HfZrCN (P2/m), P2/m order with 67% unlike pairs / SevenNet-l3i5 (machine-learned potential) / energy relative to the P2/m order with 25% unlike pairs 3.685 meV/atom